Calculated properties

amorphous SiO₂ surface with OH at an areal density of 4.1 nm⁻², C atom (in C12H34N4Zr; bonded to 2 H, N and C; one of 4 alike) of reacted Zr(NEtMe)4 (turned into C12H34N4Zr (with H2 from the slab, on O)), surface concentration Γ = 0.69 nm⁻² by PBEsol ΔSCF on r2SCAN+rVV10 geometries (remark: not checked against measurements; one small patch, and a learned potential made the glass; the surface is metastable, as it has a lower form; other products may be lower) → core-level C 1s binding-energy shift (relative to C bonded to 2 H, N and C in gaseous Zr(NEtMe)4) 0.63 eV